{"formula": "tetragonal HfTi₂Ni₄Sb₄", "sg": "#121", "xc": "DFT-r2SCAN", "maximum polar-mode LO frequency ω_LO [1/cm]": 288}
{"formula": "Na2BeF4", "sg": "P21/c", "xc": "DFT-r2SCAN", "maximum polar-mode LO frequency ω_LO [1/cm]": 948}